Simulation summary

Crystal; System; Functional; Remark; Local s spin magnetization inside the PAW sphere [electrons]; p component of the local spin magnetization in the PAW sphere [electrons]; n_d↑ − n_d↓ in the atom's PAW sphere [electrons]
amorphous InGaZnO4 of low density (5.24 g/cm³); "Ga atom (neighbours O at 1.84, 1.87 and 1.96 Å; nearest metal Ga at 3.03 Å; 1.75 Å from the defect) with the most spin in its sphere at an O vacancy (charge +1; the missing O was bonded to 2 Ga and 1 Zn; nearest metals Ga at 1.8 Å, Zn at 2.1 Å, Ga at 2.7 Å, Zn at 3.1 Å and Zn at 3.6 Å)"; HSE06 on r2SCAN geometries; "a learned potential made the glass; this form is never the stable one in HSE06"; 0.145; 0.124; 0.005